DFT results

We ran r²SCAN on InRh2Te (space group P21/c, No. 14) and found that its spin polarisation of the current, negative for the minority spin is 0.00 %, its lowest plasma frequency of any direction is 1.94 eV, its highest plasma frequency of any direction is 3.28 eV, its resistivity times mean free path is 33.4 10⁻¹⁶ Ω m², its resistivity times mean free path, along the best axis is 21.3 10⁻¹⁶ Ω m² and its resistivity times mean free path, along the worst axis is 57.8 10⁻¹⁶ Ω m². We ran r2SCAN+rVV10 on Rh2NiSe4 (space group C2/m, No. 12) and found that its spin polarisation of the current, negative for the minority spin is 0.00 %, its root-mean-square Fermi velocity is 2.16 10⁵ m/s, its lowest plasma frequency of any direction is 1.55 eV, its resistivity times mean free path is 42.4 10⁻¹⁶ Ω m², its resistivity times mean free path, along the best axis is 36.2 10⁻¹⁶ Ω m² and its resistivity times mean free path, along the worst axis is 48.7 10⁻¹⁶ Ω m². When sudburyite (PdSb) is calculated with r²SCAN, the spin polarisation of the current, negative for the minority spin is 0.00 %, the lowest plasma frequency of any direction is 6.88 eV, the highest plasma frequency of any direction is 6.98 eV, the resistivity times mean free path is 10.3 10⁻¹⁶ Ω m², the resistivity times mean free path, along the best axis is 10.3 10⁻¹⁶ Ω m² and the resistivity times mean free path, along the worst axis is 10.3 10⁻¹⁶ Ω m². We ran r²SCAN on Al3ZrC3 (space group P63/mmc, No. 194) and found that its spin polarisation of the current, negative for the minority spin is 0.00 %, its lowest plasma frequency of any direction is 1.00 eV, its highest plasma frequency of any direction is 5.15 eV, its resistivity times mean free path is 21.0 10⁻¹⁶ Ω m², its resistivity times mean free path, along the best axis is 14.3 10⁻¹⁶ Ω m² and its resistivity times mean free path, along the worst axis is 377.0 10⁻¹⁶ Ω m². We ran r2SCAN+rVV10 on Nb3B2 (space group P4/mbm, No. 127) and found that its spin polarisation of the current, negative for the minority spin is 0.00 %, its root-mean-square Fermi velocity is 6.21 10⁵ m/s, its lowest plasma frequency of any direction is 4.24 eV, its resistivity times mean free path is 14.7 10⁻¹⁶ Ω m², its resistivity times mean free path, along the best axis is 11.2 10⁻¹⁶ Ω m² and its resistivity times mean free path, along the worst axis is 17.4 10⁻¹⁶ Ω m². When NbWNi6 (space group P4/mmm) is calculated with r²SCAN, the spin polarisation of the current, negative for the minority spin is 0.00 %, the lowest plasma frequency of any direction is 2.77 eV, the highest plasma frequency of any direction is 4.66 eV, the resistivity times mean free path is 12.6 10⁻¹⁶ Ω m², the resistivity times mean free path, along the best axis is 9.9 10⁻¹⁶ Ω m² and the resistivity times mean free path, along the worst axis is 27.4 10⁻¹⁶ Ω m². When Al3AgY2 (space group R-3m, No. 166) is calculated with r²SCAN, the spin polarisation of the current, negative for the minority spin is 0.00 %, the lowest plasma frequency of any direction is 4.42 eV, the highest plasma frequency of any direction is 4.85 eV, the resistivity times mean free path is 13.4 10⁻¹⁶ Ω m², the resistivity times mean free path, along the best axis is 11.5 10⁻¹⁶ Ω m² and the resistivity times mean free path, along the worst axis is 14.6 10⁻¹⁶ Ω m². We ran r²SCAN on Rh12Dy2As7 (space group P-3, No. 147) and found that its spin polarisation of the current, negative for the minority spin is 0.00 %, its lowest plasma frequency of any direction is 1.87 eV, its highest plasma frequency of any direction is 2.77 eV, its resistivity times mean free path is 24.9 10⁻¹⁶ Ω m², its resistivity times mean free path, along the best axis is 16.7 10⁻¹⁶ Ω m² and its resistivity times mean free path, along the worst axis is 33.0 10⁻¹⁶ Ω m². When Ni2ScSi2 (space group I4/mmm, No. 139) is calculated with r²SCAN, the spin polarisation of the current, negative for the minority spin is 0.00 %, the lowest plasma frequency of any direction is 4.45 eV, the highest plasma frequency of any direction is 6.26 eV, the resistivity times mean free path is 9.1 10⁻¹⁶ Ω m², the resistivity times mean free path, along the best axis is 6.6 10⁻¹⁶ Ω m² and the resistivity times mean free path, along the worst axis is 11.4 10⁻¹⁶ Ω m². We ran r²SCAN on CdPdY4 (space group F-43m, No. 216) and found that its spin polarisation of the current, negative for the minority spin is 0.00 %, its lowest plasma frequency of any direction is 1.44 eV, its highest plasma frequency of any direction is 1.44 eV, its resistivity times mean free path is 40.2 10⁻¹⁶ Ω m², its resistivity times mean free path, along the best axis is 40.2 10⁻¹⁶ Ω m² and its resistivity times mean free path, along the worst axis is 40.2 10⁻¹⁶ Ω m². When Ru5V4Mg (space group P4/mmm, No. 123) is calculated with r²SCAN, the spin polarisation of the current, negative for the minority spin is 12 %, the lowest plasma frequency of any direction is 1.59 eV, the highest plasma frequency of any direction is 4.33 eV, the resistivity times mean free path is 13.4 10⁻¹⁶ Ω m², the resistivity times mean free path, along the best axis is 9.4 10⁻¹⁶ Ω m² and the resistivity times mean free path, along the worst axis is 77.3 10⁻¹⁶ Ω m². When CuNi4Li3 (space group Pmna, No. 53) is calculated with r²SCAN, the spin polarisation of the current, negative for the minority spin is 28 %, the lowest plasma frequency of any direction is 3.09 eV, the highest plasma frequency of any direction is 4.23 eV, the resistivity times mean free path is 13.1 10⁻¹⁶ Ω m², the resistivity times mean free path, along the best axis is 10.5 10⁻¹⁶ Ω m² and the resistivity times mean free path, along the worst axis is 16.4 10⁻¹⁶ Ω m². We ran r²SCAN on CuScSi (space group P-62m, No. 189) and found that its spin polarisation of the current, negative for the minority spin is 0.00 %, its lowest plasma frequency of any direction is 1.78 eV, its highest plasma frequency of any direction is 2.74 eV, its resistivity times mean free path is 44.6 10⁻¹⁶ Ω m², its resistivity times mean free path, along the best axis is 28.7 10⁻¹⁶ Ω m² and its resistivity times mean free path, along the worst axis is 61.7 10⁻¹⁶ Ω m². We ran r²SCAN on Pt5HgP (space group P4/mmm) and found that its spin polarisation of the current, negative for the minority spin is 0.00 %, its lowest plasma frequency of any direction is 3.95 eV, its highest plasma frequency of any direction is 4.59 eV, its resistivity times mean free path is 15.6 10⁻¹⁶ Ω m², its resistivity times mean free path, along the best axis is 15.0 10⁻¹⁶ Ω m² and its resistivity times mean free path, along the worst axis is 17.0 10⁻¹⁶ Ω m². We ran r2SCAN+rVV10 on ordered RhIn0.75Ga0.25 (space group Im-3m, No. 229) and found that its spin polarisation of the current, negative for the minority spin is 0.00 %, its root-mean-square Fermi velocity is 4.87 10⁵ m/s, its lowest plasma frequency of any direction is 4.88 eV, its resistivity times mean free path is 14.2 10⁻¹⁶ Ω m², its resistivity times mean free path, along the best axis is 14.2 10⁻¹⁶ Ω m² and its resistivity times mean free path, along the worst axis is 14.2 10⁻¹⁶ Ω m². When epsilon-Ti2N is calculated with r²SCAN, the spin polarisation of the current, negative for the minority spin is 0.00 %, the lowest plasma frequency of any direction is 3.14 eV, the highest plasma frequency of any direction is 5.19 eV, the resistivity times mean free path is 13.0 10⁻¹⁶ Ω m², the resistivity times mean free path, along the best axis is 7.4 10⁻¹⁶ Ω m² and the resistivity times mean free path, along the worst axis is 20.7 10⁻¹⁶ Ω m². We ran r²SCAN on GaCr3C2 (space group P63/mmc, No. 194) and found that its spin polarisation of the current, negative for the minority spin is 41 %, its lowest plasma frequency of any direction is 2.42 eV, its highest plasma frequency of any direction is 3.66 eV, its resistivity times mean free path is 15.9 10⁻¹⁶ Ω m², its resistivity times mean free path, along the best axis is 12.8 10⁻¹⁶ Ω m² and its resistivity times mean free path, along the worst axis is 30.4 10⁻¹⁶ Ω m². We ran r²SCAN on Ti4MgN5 (space group Immm, No. 71) and found that its spin polarisation of the current, negative for the minority spin is 0.00 %, its lowest plasma frequency of any direction is 3.24 eV, its highest plasma frequency of any direction is 6.32 eV, its resistivity times mean free path is 11.4 10⁻¹⁶ Ω m², its resistivity times mean free path, along the best axis is 7.6 10⁻¹⁶ Ω m² and its resistivity times mean free path, along the worst axis is 23.2 10⁻¹⁶ Ω m². When Rh7Ru3 (space group P-6m2, No. 187) is calculated with r²SCAN, the spin polarisation of the current, negative for the minority spin is 0.00 %, the lowest plasma frequency of any direction is 5.32 eV, the highest plasma frequency of any direction is 7.98 eV, the resistivity times mean free path is 5.0 10⁻¹⁶ Ω m², the resistivity times mean free path, along the best axis is 4.1 10⁻¹⁶ Ω m² and the resistivity times mean free path, along the worst axis is 8.8 10⁻¹⁶ Ω m². We ran r2SCAN+rVV10 on GaMg7 (space group P4/mmm, No. 123) and found that its spin polarisation of the current, negative for the minority spin is 0.00 %, its root-mean-square Fermi velocity is 10.75 10⁵ m/s, its lowest plasma frequency of any direction is 6.87 eV, its resistivity times mean free path is 11.5 10⁻¹⁶ Ω m², its resistivity times mean free path, along the best axis is 11.4 10⁻¹⁶ Ω m² and its resistivity times mean free path, along the worst axis is 11.9 10⁻¹⁶ Ω m². We ran r²SCAN on 1T-RhTe2 and found that its spin polarisation of the current, negative for the minority spin is 0.00 %, its lowest plasma frequency of any direction is 4.57 eV, its highest plasma frequency of any direction is 5.96 eV, its resistivity times mean free path is 12.3 10⁻¹⁶ Ω m², its resistivity times mean free path, along the best axis is 10.7 10⁻¹⁶ Ω m² and its resistivity times mean free path, along the worst axis is 17.7 10⁻¹⁶ Ω m². When HfTe3 (space group P21/m, No. 11) is calculated with r2SCAN+rVV10, the spin polarisation of the current, negative for the minority spin is 0.00 %, the root-mean-square Fermi velocity is 6.90 10⁵ m/s, the lowest plasma frequency of any direction is 0.79 eV, the resistivity times mean free path is 30.1 10⁻¹⁶ Ω m², the resistivity times mean free path, along the best axis is 13.7 10⁻¹⁶ Ω m² and the resistivity times mean free path, along the worst axis is 320.5 10⁻¹⁶ Ω m². We ran r2SCAN+rVV10 on Bi4Ba3KO12 (space group Pmm2, No. 25) and found that its spin polarisation of the current, negative for the minority spin is 0.00 %, its root-mean-square Fermi velocity is 8.57 10⁵ m/s, its lowest plasma frequency of any direction is 3.55 eV, its resistivity times mean free path is 31.4 10⁻¹⁶ Ω m², its resistivity times mean free path, along the best axis is 30.2 10⁻¹⁶ Ω m² and its resistivity times mean free path, along the worst axis is 33.2 10⁻¹⁶ Ω m². We ran r2SCAN+rVV10 on Sn4As3 (space group I-43d, No. 220) and found that its spin polarisation of the current, negative for the minority spin is 0.00 %, its root-mean-square Fermi velocity is 4.59 10⁵ m/s, its lowest plasma frequency of any direction is 3.85 eV, its resistivity times mean free path is 17.6 10⁻¹⁶ Ω m², its resistivity times mean free path, along the best axis is 17.6 10⁻¹⁶ Ω m² and its resistivity times mean free path, along the worst axis is 17.6 10⁻¹⁶ Ω m².